compound; space group; method; ε_1 at 633 nm; imaginary part of the dielectric function at 633 nm
H2I3; Fdd2; r2SCAN+rVV10; -6.3; 0.58
Y8AsTe4S3; R-3m; r2SCAN+rVV10; 0.83; 13